We ran r2SCAN meta-GGA on a neutral Ti-site vacancy in SrTiO3 [P4mm] (μ_Ti at the Ti-rich limit) and found that its energy of formation is 14.40 eV. We ran r2SCAN+rVV10 on a neutral S-site vacancy in MgHg2Se2S [Cmc2_1] (μ_S at the S-rich limit) and found that its energy of formation is 2.32 eV. We ran r2SCAN+U on a neutral O-site vacancy in Fe10O11 [P-1] (O-rich chemical potentials, position 2i, (x, y, z) = (0.44, 0.84, 0.1)) and found that its energy of formation is 3.63 eV. When a neutral S vacancy in MnS2 [Pnnm] (S-rich) is calculated with r2SCAN meta-GGA, the energy of formation is 0.71 eV. We ran r2SCAN meta-GGA on a neutral Mg-site vacancy in cubic Mg2Si (μ_Mg at the Mg-rich limit) and found that its energy of formation is 1.73 eV. When a neutral Pt vacancy in La3Pt2Zn2Ge4 [Immm] (Pt-rich) is calculated with r2SCAN meta-GGA, the energy of formation is 2.26 eV. When a neutral B vacancy in SrB6 [Pm-3m] (B-rich) is calculated with r2SCAN meta-GGA, the energy of formation is 4.99 eV. When a neutral O-site vacancy in β-BaP2O6 (under O-rich growth conditions, 4a site at x = 0.13, y = 0.64, z = 0.12) is calculated with r2SCAN meta-GGA, the energy of formation is 4.03 eV. When a neutral S-site vacancy in Sr4CaMn2O6S2 [P-4m2] (μ_S at the S-rich limit) is calculated with r2SCAN meta-GGA, the energy of formation is 4.01 eV. When a neutral Sr-site vacancy in SrAl2Ge2 [P-3m1] (μ_Sr at the Sr-rich limit) is calculated with r2SCAN meta-GGA, the energy of formation is 3.44 eV. When a neutral O-site vacancy in Sr2ZrIrO6 [I4/m] (Wyck. 8h, x/a = 0.21, y/b = 0.3, z/c = 0, O-rich chemical potentials) is calculated with r2SCAN meta-GGA, the energy of formation is 4.29 eV. We ran r2SCAN meta-GGA on a neutral La-site vacancy in La5Ru2 [C2/c] (Wyckoff position 8f (0.21, 0.07, 0.33), in the La-rich limit) and found that its energy of formation is 1.86 eV. When a neutral In vacancy in InAl7N8 [Cm] (In-rich) is calculated with r2SCAN meta-GGA, the energy of formation is 5.65 eV. We ran r2SCAN meta-GGA on a neutral N vacancy in Ti3VN4 [Cmmm] (site 4h at 0.25 0 0.5, N-rich) and found that its energy of formation is 2.87 eV. We ran r2SCAN meta-GGA on a neutral Mn-site vacancy in L10 MnGa [P4/mmm] (μ_Mn at the Mn-rich limit) and found that its energy of formation is 0.96 eV. When a neutral Ga-site vacancy in α-AgGaO2 (μ_Ga at the Ga-rich limit) is calculated with r2SCAN meta-GGA, the energy of formation is 8.34 eV. When a neutral Ga-site vacancy in Ti6GaC4 [Cmcm] (μ_Ga at the Ga-rich limit) is calculated with r2SCAN meta-GGA, the energy of formation is 2.52 eV. When a neutral V vacancy in ZrV2Ga4 [I4/mmm] (V-rich) is calculated with r2SCAN meta-GGA, the energy of formation is 2.17 eV. When a neutral O-site vacancy in spinel MgMn2O4 [I4_1/amd] (μ_O at the O-rich limit) is calculated with r2SCAN+U, the energy of formation is 4.49 eV. When a neutral Tb-site vacancy in TbAgAs2 [Pnma] (μ_Tb at the Tb-rich limit) is calculated with r2SCAN meta-GGA, the energy of formation is 5.64 eV. When a neutral Cu-site vacancy in Cu3Ta7O19 [P6_3/m] (μ_Cu at the Cu-rich limit) is calculated with r2SCAN meta-GGA, the energy of formation is -0.15 eV. When a neutral F-site vacancy in tetragonal LaOF (μ_F at the F-rich limit) is calculated with r2SCAN meta-GGA, the energy of formation is 6.69 eV. We ran r2SCAN meta-GGA on a neutral O-site vacancy in BaTm6Ge7O24 [P2_1/m] (Wyck. 4f, frac. coords [0.05, 0.06, 0.8], O-rich regime) and found that its energy of formation is 3.55 eV. We ran r2SCAN meta-GGA on a neutral P vacancy in V3PN [Cmcm] (P-rich) and found that its energy of formation is 2.58 eV.